| Compound | Symmetry | System | Functional | Remark | Result |
|---|---|---|---|---|---|
| MnCu4ZnIn2 | P4/mmm | - | DFT (r2SCAN) | doubtful: it includes the strain energy of another functional's geometry | ΔH_f 0.0 eV/atom |
| MoWO6 (molybdenum tungsten oxide) | #143 | 2/2 SL | DFT (PBEsol) | - | cell volume per atom 12 Å3/atom |
| intermetallic Ti2CdAu | #11 | 2/2 SL | MACE-MPA-0 (machine-learned potential) | - | cell volume per atom 18 Å3/atom |
| Zn2VS4 | I-4 | - | DFT (r2SCAN) | - | spectral reflectance at 589 nm 21.65 %; refractive index at a wavelength of 589 nm 2.603; 589 nm extinction coefficient 0.553; refractive index at a wavelength of 193 nm 2.007; 193 nm extinction coefficient 1.048 |
| CsKRuI6 (cesium potassium ruthenium iodide) | #166 | 2/2 SL | DFT (r2SCAN) | doubtful: it includes the strain energy of another functional's geometry | ΔH_f -1.0 eV/atom |
| CaCoAuSiGe | #44 | 3/3 SL | DFT (PBEsol) | - | net magnetic moment μ 0.2 Bohr magnetons per atom |
| intermetallic Ti2Ni3 | #63 | - | r²SCAN-L | - | DOS within ~0.4 eV of E_F 0.780 states/eV per atom |
| MgCdS2 (magnesium cadmium sulfide) | #122 | - | hybrid DFT (HSE06) | - | theoretical energy band gap 3.2 eV |